{"compound": "hexagonal barium lead oxide (BaPb3O4)", "space_group": "P-62c, #190", "method": "DD-r2SCANH with spin-orbit coupling", "bandgap difference (lowest direct − fundamental, DD-r2SCANH) [eV]": 0.00}
{"compound": "monoclinic LaYO2(O2)", "space_group": "Cm, #8", "method": "DD-r2SCANH with spin-orbit coupling", "bandgap difference (lowest direct − fundamental, DD-r2SCANH) [eV]": 0.04}
{"compound": "orthorhombic rubidium titanium oxide (Rb2TiO3)", "space_group": "Cmce, #64", "method": "DD-r2SCANH with spin-orbit coupling", "bandgap difference (lowest direct − fundamental, DD-r2SCANH) [eV]": 0.02}
{"compound": "orthorhombic gallium aluminum antimonide (GaAl4Sb5)", "space_group": "Imm2, #44", "method": "DD-r2SCANH with spin-orbit coupling", "bandgap difference (lowest direct − fundamental, DD-r2SCANH) [eV]": 0.29}
{"compound": "monoclinic Ag2HgGeS4", "space_group": "Pc, #7", "method": "DD-r2SCANH with spin-orbit coupling", "bandgap difference (lowest direct − fundamental, DD-r2SCANH) [eV]": 0.00}
{"compound": "spinel MgRh2O4", "method": "DD-r2SCANH with spin-orbit coupling", "bandgap difference (lowest direct − fundamental, DD-r2SCANH) [eV]": 0.00}
{"compound": "weberite-type La3TaO7", "method": "DD-r2SCANH with spin-orbit coupling", "bandgap difference (lowest direct − fundamental, DD-r2SCANH) [eV]": 0.08}
{"compound": "olivine-type Mg2SiSe4", "method": "DD-r2SCANH with spin-orbit coupling", "bandgap difference (lowest direct − fundamental, DD-r2SCANH) [eV]": 0.00}